Crystal	Symmetry	System	Method	Remark	Result
pristine Mo(110)	-	band of the W-C stretch of C bonded to O and W (mixed with the skeletal bend at C bonded to O and W; 2 modes per cell) at the reacting site after the step W(CO)6 → W(CO)5* + CO*, in-plane cell area of 1.1 nm²	DFT (PBEsol)	the product may have lower forms	average bond length for the stretching mode 2.025 angstrom
decomposition of surface-bound HCOOH to surface-bound COOH and H on Ru(0001) with 5.9 coadsorbed CO per nm²	-	in-plane cell area 1.02 nm²	rev-vdW-DF2	this method missed its lab check on clean surfaces' barriers; the barrier may be too high, as the path starts above the reactants' lowest state	activation energy (E_a) relative to the adsorbed reactant state 0.55 eV; activation energy of the reverse reaction from the separately adsorbed products 1.20 eV; transition-state destabilization relative to the clean surface, both energies referenced to the gas (positive = less stable) 0.12 eV
the reaction Ru(chd)(CO)3* → Ru(CO)3* + chd* on Al-terminated RuAl(100) precovered with 14.9 Al per nm²	-	1.61 nm² cell, chd: 1,3-cyclohexadiene	r2SCAN+rVV10//rev-vdW-DF2	the same calculation in rev-vdW-DF2 missed its lab check on clean surfaces' barriers; the layer is metastable; the clean surface's value is doubtful; DFT didn't follow the whole path; it binds differently on the clean surface	transition-state destabilization relative to the clean surface, both energies referenced to the gas (positive = less stable) -0.60 eV
clean 4H-SiC (112̄0)	-	Cl atom (bonded to Hf, and to Si of the surface; one of 2 alike) of intact adsorbed HfCl4, adsorbate coverage of 0.93 per nm²	r2SCAN ΔSCF on r2SCAN+rVV10 geometries	not checked against measurements	chemical shift ΔE_b of the chlorine 2p3/2 binding energy relative to chlorine bonded to hafnium in HfCl₄ vapour -0.84 eV; initial-state component of the Cl 2p3/2 binding energy shift with respect to Cl bound to Hf in gaseous HfCl₄ 0.91 eV; final-state contribution to the Cl 2p3/2 core-level shift relative to Cl bonded to Hf in gas-phase HfCl₄ -1.75 eV
wet chemical oxidation of the Si-Ge bond in SiGe (cluster model Si(GeH₃)(OH)₂-GeH₃) by HO₂⁻ in water	-	multi-step oxidation in 1 M etchant, no added explicit water molecules	ωB97M-V/C-PCM//B3LYP-D4	this method missed its lab check; the change with temperature is unreliable; with so few waters the barrier may be far off; ωB97M-V's barriers for Ge and SiGe are far above those from measured etch rates	log10 of the reaction rate per bond in 1/s from the Eyring equation at 80 °C with 1 M etchant 8.3
osmium monosilicide	Pm3̄m	unsupported nanowire of diameter 0.56 nm with its axis along [111], made, 10 atoms per unit cell, composition Os₅Si₅	DFT (r2SCAN)	this method missed its lab check on elements' work functions; partly reconstructed from the ideal cut; magnetic here, unlike the bulk, perhaps spuriously	WF 4.85 eV
H₂O on Al/Rh-terminated RhAl(110) in the presence of preadsorbed oxygen (8.9 × 10¹⁴ atoms/cm²)	-	in-plane cell area 1.01 nm²	r2SCAN+rVV10//rev-vdW-DF2	the same calculation in rev-vdW-DF2 missed its lab check on clean surfaces; the surface itself rearranges; may include a further rebuilding of the surface	adsorption energy, with more negative values meaning stronger binding -1.42 eV; shift in adsorption energy vs. the clean surface (positive if weaker) -0.83 eV
a regular Ge-Ge bond with added F near the interface of GeO2 on Ge(001)	-	1.1 Å into the Ge from interface 1	hybrid DFT (HSE06)	one site in one model	net magnetic moment (spin only) in charge state 0 1 μ_B; d_min of the F atom (bond to Ge, q = 0) 1.790 angstrom; intrinsic atomic orbital (IAO) partial charge of F in charge state 0 -0.55 e; highest Hirshfeld atomic spin density, on Ge, q = 0 0.40 μ_B
beta-gallia	-	Ca_Ga-V_Ga, Ga sites with 4 O at avg. 1.84 Å and 6 O at avg. 2.00 Å, spin moment 2 μB for charge +2 and 1 μB for charge +1, metastable state at charges +2 and +1	HISS	one charge is never the lowest (negative U); the same atoms are lower as another defect; may be a broken-symmetry spin state; the host also self-traps holes; such values missed their lab check	vertical photoionization energy for hole emission from charge state +2 2.06 eV
hydroxylated monoclinic HfO2(001), with 7.6 bridging OH per nm²	-	Zr atom (in C9H17N2Zr; bonded to H, 2 N and 6 C, and to 3 O of the surface) of the adsorbed product of the step O-H* + ZrCp(NMe2)3 → O-Zr(C5H5)(NMe2)2* + HNMe2, coverage 0.95 per nm²	r2SCAN on r2SCAN+rVV10 geometries	the product may have lower forms	net Bader charge of the zirconium atom in the ground state 2.40 e; Bader charge on Zr in the core-hole state, including the charge of the hole 2.28 e; increase in the adsorbate's Bader electron population with the core hole (an overestimate of the charge transfer) 0.38
Al substituting for Ni at the coincidence interface of NiAl(110) with N-terminated wurtzite AlN(0001̄)	-	lowest-energy position, area per antisite 0.93 nm², commensurate at 8:11 surface cells, twist angle of 12.4°, in-plane strains of 3.7% and -2.7% in AlN	DFT (r2SCAN)	an idealized interface, with no sites tried inside the AlN	closest Al-Ni contact of the antisite atom 2.40 angstrom; nearest-neighbor Al-Al separation around the Al antisite 2.66 angstrom; Bader charge on the Al antisite atom 1.95 e; volume of the Voronoi cell centered on the antisite Al atom 12.1 Å³
gaseous AgI	-	name: silver monoiodide	binary-encounter-Bethe (BEB) theory on G0W0 levels//ωB97X-D3(BJ)	not checked against measurements	maximum total ionisation cross section by electron impact 11.8 Å²; electron ionization (EI) cross-section peak energy 59 eV
amorphous In-Ga-O with In:Ga = 1:2	-	O atom (neighbours Ga at 1.84 Å (which has 4 O), Ga at 1.89 Å (5 O), Ga at 2.11 Å (5 O)), quenched sample no. 7, free of defects, convolved with a 1 eV broadening function, energies calibrated on the observed peak of ZnO	r2SCAN with half a core hole	not checked against measurements; a learned potential made the glass	σ_peak (O K-edge absorption, 1st of 3 peaks) 1.25 Mb; X-ray absorption cross-section σ at the 2nd of 3 O K-edge peaks 0.95 Mb; O K-edge XANES peak cross-section (peak 3 of 3) 0.45 Mb
α-quartz SiO2(0001) with 9.7 F per nm², after adsorbing 1.4 HF per nm²	-	1.44 nm² cell	r2SCAN+rVV10	a rebuilt layer, which a real surface needn't reach; from a provisional projection	average H–O ICOHP of added H bonded to 1 O -9.27 eV; mean H-O bond order (ICOBI) for added H bonded to 1 O 0.81
gas-phase dissociative ionization e⁻ + Mo(NtBu)2(NMe2)2 → Mo(NtBu)2(NMe2) + NMe2⁺ (rearranged) + 2 e⁻	-	-	ωB97M-V//ωB97X-D3(BJ)	not checked against measurements	minimum energy thermochemically required for the reaction at 0 K 8.85 eV
(111) surface of iridium with 25% of its fcc hollows occupied by oxygen in a 2×2 superstructure	-	surface Ir atom (bonded to 9 Ir, and to Cl and W of the adsorbate; 1.2 Å below the adsorbate-free surface's top heavy atom) beside reacted WOCl4 (split into Cl3OW (on Ir and O) and Cl (on Ir)), adsorbate coverage of 0.98 per nm²	r2SCAN ΔSCF on r2SCAN+rVV10 geometries	its lab check passed, but had no case like this; other products may be lower	Ir 4f7/2 core-level binding energy (CLBE, Fermi-level reference, aligned to one measured peak) 60.45 eV; E_B(Ir 4f7/2) − E_B(substrate Ir 4f7/2) -0.36 eV; initial-state Ir 4f7/2 chemical shift referenced to the substrate signal -0.36 eV; Ir 4f7/2 final-state shift vs. the substrate line 0.00 eV
zinc blende boron nitride	-	C_B-Hᵢ, charge +1, spin 1/2, about C3v symmetry, nucleus: B with 4 N at 1.54 to 1.62 Å, 2.58 Å from the atom with the most spin, mean of 6 alike	hybrid DFT (HSE06)	-	e²qQ/h for ¹¹B 0.79 MHz; quadrupole asymmetry parameter 0.18; Voronoi atomic spin population ρ 0.006 electrons; s-projected spin magnetization within the atom's PAW sphere 0.001 electrons; spin-up minus spin-down p occupation in the atom's PAW sphere 0.003 electrons
dissociation SiHCl₃* → SiHCl₂* + Cl* on the mixed Ru/Si-terminated RuSi(110) surface (CsCl structure) precovered with 3.1 PF₃ per nm²	-	in-plane cell area 0.97 nm²	harmonic transition-state theory on r2SCAN+rVV10//rev-vdW-DF2	the same calculation in rev-vdW-DF2 missed its lab check on clean surfaces' barriers; the path may rise further; only an estimate, as no saddle converged	log10 k_f(200 °C) in s⁻¹ 7.7; log10 k_f(300 °C) in s⁻¹ 8.4; log10 k_f(400 °C) in s⁻¹ 8.8; lg(k_rev/s⁻¹) at 300 °C, site-normalised, unit coverages 2.4; log10 of the reactive sticking coefficient at 300 °C, neglecting site blocking by the layer -3.5
nitrogen vacancy with an added hydrogen atom near the interface of Si₃N₄ deposited on the polar faces of Al₀.₂₅Ga₀.₇₅N	-	interface 1: metal-face Al₀.₂₅Ga₀.₇₅N(0001)/Si₃N₄, 1.4 Å into Al₀.₂₅Ga₀.₇₅N	DFT (r2SCAN)	one site in one model; the passivant doesn't stay bonded at the defect; its depth differs with its charge; the same calculation in HSE06 missed its lab check	ε(+2/+1) − E_VBM, Al₀.₂₅Ga₀.₇₅N 2.14 eV; ε(+1/0) − E_VBM, Al₀.₂₅Ga₀.₇₅N 2.18 eV
amorphous InGaZnO₄ with an amorphous HfO₂ overlayer	-	O atom (bonded to 3 Hf at 2.00 to 2.28 Å; 2.4 Å from the defect's centre; 4.5 Å into the amorphous HfO2 from the interface) at an O vacancy (charge +2; 3.7 Å into the amorphous HfO2 from the interface) in a stack	HSE06 ΔSCF	atoms' shifts narrowly missed their lab check; one small model of the interface; includes a wider rearrangement of the stack	O 1s CLS vs. mean BE inside defect-free a-HfO₂ 0.91 eV
the reaction Al(EtCp)(CH3)2* → Al(CH3)2* + (EtCp)* on Al-terminated Ni2Al3(10-11)	-	-	harmonic transition-state theory on r2SCAN+rVV10//rev-vdW-DF2	the same calculation in rev-vdW-DF2 missed its lab check on barriers	lg(k_rev/s⁻¹) at 300 °C, site-normalised, unit coverages 7.7; log10 of the reaction probability per gas-surface collision at 300 °C 0.0
diamond cubic elemental silicon	-	Au_Si-Feᵢ, charge +1, spin 1, about Cs symmetry, nucleus: Si with 3 Si at 2.34 to 2.35 Å, 1 Au at 2.48 Å and 1 Fe at 2.85 Å, 2.85 Å from the atom with the most spin	PBEsol on HSE06 geometries	another electronic state than HSE06's; may be spin-contaminated; the isotropic part lacks core polarization	Fermi-contact hyperfine coupling a for silicon-29 10.6 MHz; axial spin-dipolar term b of the ²⁹Si A-tensor (A∥ = a_iso + 2b) 6.92 MHz
layered hexagonal BeO alloyed with Mg (8.33% of the cation sublattice), flat layers imposed	-	stress-free, Be₄₄Mg₄O₄₈ SQS supercell, one configuration	DFT-LDA	not checked against measurements	E − E_wz 298.8 meV per formula unit
interstitial H in the near-interface region of the Al₂SiO₅/GaN(0001) system	-	2.5 Å into the amorphous Al2SiO5 from interface 1, the Ga face, (0001), of GaN against Al2SiO5, bonded to 1 O at charge +1, bonded to 1 Al + 1 Si at charge -1	hybrid DFT (HSE06)	one site in one model; one charge is only metastable; includes a wider rearrangement of the stack; this method missed its lab check; includes rebonding	1D configuration coordinate offset ΔQ, charge states +1/-1 17.6 amu^½ Å